Calculated properties

Pt3NiGeSi3 (Pm), -1% uniaxial strain along [100] by DFT-r2SCAN → density of states within about 0.2 eV of the Fermi level 0.262 states/eV per atom
tetragonal perovskite strontium hafnate, -2.4% biaxial strain in the (001) plane by DFT-PBE → lattice constant a 5.640 Å, lattice constant c 8.435 Å, density 7.775 g/cm³, mean distance to the nearest neighbour 2.172 Å, shortest distance from O to its first shell of neighbours 2.052 Å, longest distance from O to its first shell of neighbours 2.109 Å [experiment: unstrained SrHfO3 (orthorhombic perovskite, Pnma): density 7.6 g/cm³]
HfNiSi2 (Pmma), at 12 GPa by DFT-PBEsol → density of states within about 0.2 eV of the Fermi level 0.489 states/eV per atom
TaVO5 (Pmn2_1, no. 31) by WC → calculated band gap 1.6 eV
MnP-type vanadium monosulfide by DFT-PBE → calculated band gap 0.0 eV
L10 NiFe (P4/mmm, no. 123), +1.5% uniaxial strain along [001], other dimensions held by CHGNet 0.3.0 (machine-learned potential) (remark: without LO-TO splitting) → highest zone-center phonon frequency 183 cm⁻¹
GeSiO4 (P2, no. 3), -1% uniaxial strain along [001] by DFT-r2SCAN → lowest optical phonon at the zone centre (negative if imaginary) 65.49 cm⁻¹, mean electronic relative permittivity 2.646, long-wavelength refractive index (mean over directions) 1.627
PtRhNiAl3 (P3m1, no. 156) by DFT-PBEsol → formation energy -0.9 eV per atom
MnAu2 (I4/mmm, no. 139), +2.4% biaxial strain in the (001) plane by PET-OMat-S (machine-learned potential) → energy relative to the unstrained cell 6.749 meV/atom, mean in-plane stress, positive in tension 2.717 GPa
Co6AsP (C2, no. 5) by DFT-PBEsol → net magnetic moment 0.7 μB per atom
Ca4ZrO6 (R-3c, no. 167) by SevenNet-l3i5 (machine-learned potential) → formation energy -3.0 eV per atom
WSeTe (P6_3mc, no. 186), -1.5% biaxial strain in the (0001) plane by optB88-vdW → energy relative to the unstrained cell 6.148 meV/atom, mean in-plane stress, positive in tension -2.828 GPa